First-principles data

Sr₄Al₆O₁₂Te (I4̄3m); r2SCAN; distance to the next valence band 0.00 eV
C₁₄H₁₃NO₃S (P1̄); r2SCAN+rVV10; energy above hull 205 meV/atom; cohesive energy 5.03 eV/atom; density 1.56 g/cm³
elpasolite Rb₂KGaF₆ (Fm3̄m); r2SCAN; bulk over shear modulus 2.27; longitudinal sound speed 4.23 km/s; transverse sound speed 2.23 km/s; mean sound speed 2.49 km/s; Debye temperature 289 K; minimum lattice thermal conductivity 0.73 W/(m K)
Tb₂InGe₂ (P4/mbm); r2SCAN; mean Bader charge (Tb) 1.45 e; mean Bader charge (In) -0.35 e; mean Bader charge (Ge) -1.28 e
CaIr₂O₆ (P3̄1m); r2SCAN; quadrupole coupling size (O) 4.10 MHz; highest NQR line (O) 1.10 MHz
CuCdAlTe₃ (Cm); r2SCAN+rVV10; electron mass (along b) 0.12 m_e; electron mass (at 24° from c) 0.15 m_e; electron mass (at 24° from the normal to the bc plane) 0.18 m_e
Mg2Ti4O9 (P-3c1); r2SCAN+U; field gradient Vzz (Mg) 0.53 ×10²¹ V/m²; field gradient's asymmetry (Mg) 0.00; quadrupole coupling size (Mg) 2.57 MHz; highest NQR line (Mg) 0.770 MHz
C₁₂H₈Cl₂MnN₄ (P2₁/c); r2SCAN+rVV10; elastic constant (C11) 30.7 GPa; elastic constant (C12) 8.6 GPa; elastic constant (C13) 7.5 GPa; elastic constant (C22) 28.6 GPa; elastic constant (C23) 15.3 GPa; elastic constant (C33) 27.6 GPa